First-principles data

We ran r2SCAN meta-GGA on MnCoNi4 (#25) and found that its lattice constant a is 2.537 Å, its lattice constant b is 3.470 Å, its density is 8.684 g/cm³, its mean distance to the nearest neighbour is 2.466 Å and its mean distance from Mn to its 12 nearest neighbours is 2.535 Å.